Calculated properties

AM05 run on TiGeSi2N4O2 (space group P1, No. 1) finished: energy of mixing from GeSiN2O and TiSiN2O in the P21 structure = 14.15 meV/atom